DFT results

r2SCAN predicts that mercury aluminum lead chloride (HgAl<sub>2</sub>PbCl<sub>4</sub>) (space group C2/m) has a mean distance from the Al site to its 8 nearest neighbours of 2.809 Å.